First-principles data

[GGA-PBEsol] AuGeLa2 (#225): lowest q = 0 optical phonon frequency ν_opt (minus sign if imaginary) = 45.10 cm⁻¹
[GGA-PBEsol] Ge2Mn3SiZr3 (#189): lowest q = 0 optical phonon frequency ν_opt (minus sign if imaginary) = 98.88 cm⁻¹
[MEAM (force field)] Co3Ni (#166): lowest q = 0 optical phonon frequency ν_opt (minus sign if imaginary) = 110.7 cm⁻¹
[MACE-MPA-0 (machine-learned potential)] PbRu2O6 (P-31m): lowest q = 0 optical phonon frequency ν_opt (minus sign if imaginary) = 61.61 cm⁻¹